Calculated properties

DyTm3O6 in R3 by r²SCAN (remark: 4f levels left out) => computed direct gap Eg^dir 5.16 eV
Ta4VO5(AsO4)5 in P4/n by r²SCAN+D4 => shear modulus μ 64 GPa, E-modulus 151 GPa
Sr8Ca7PdO16 in P-1 by r²SCAN => formation enthalpy -2.9 eV atom⁻¹
Sb7Te in P3m1 by LDA => volume 30 Å^3/atom
YAg6F12 in R-3 by r²SCAN => Wulff shape elongation 1, equilibrium morphology flatness 1.06, percentage of total facet area from the dominant form in the equilibrium morphology 39 %, average surface energy of the equilibrium crystal shape 0.32 J m-2, ΔEf (5 nm particle) -1.859 eV atom⁻¹, ECS sphericity 0.93
NiAl6TiO12 in R-3 by r²SCANh => calculated density 4.33 g/cm³, ΔE vs. competing phases 41 meV atom⁻¹
(108) Ba4AgCu3S4F4 surface in P4/nmm by r²SCAN => surface energy σ 0.5 J m-2
Cu2GaAlO4 in Pbcn, N-for-O substitution (NO) by the study of a defect (r²SCAN, along one configuration coordinate) => room-temperature spectral width of the acceptor emission 0.24 eV
(001) YThSi2 surface in C2/c by RPBE => Ead of H using RPBE -0.51 eV, ΔE_ads(NH2) at the RPBE level -1.25 eV, difference in adsorption energy (H minus NH2) calculated with the RPBE functional 0.73 eV
(10-2) Pt9Al surface in P-1 by r²SCAN (remark: on (10−2), O next to Al, H to Pt) => kinetic barrier to dissociation of surface-bound H2O with the r2SCAN meta-GGA 0.46 eV, transition-state energy ETS for dissociative adsorption of H2O (r²SCAN) -0.31 eV, r2SCAN dissociative adsorption energy of H2O (adjacent fragments) -0.69 eV
MnTa2O6 in P4_2/mnm by r²SCANh => computed direct gap Eg^dir 2.75 eV, computed Eg (with SOC) 2.74 eV, calculated density 8.07 g/cm³, ΔE vs. competing phases 9 meV atom⁻¹; vs experiment: MnTa2O6 (columbite, Pbcn): density 8.02 g/cm³ (X-ray density)
LaWCoNiSi2 in P3m1 by GGA-PBEsol => K0 155 GPa
NaY6Zr2N9 in P-6m2 by r²SCAN => volume 14 Å^3/atom
CaAl2Te4 in I422 by HSE => computed direct gap Eg^dir 2.18 eV
LiYTe2 in R-3m by r²SCAN => formation enthalpy -1.5 eV atom⁻¹
Sr3As8Te3 in P2_1/m by r²SCAN+rVV10 => magnetization M 0.0 Bohr magnetons per atom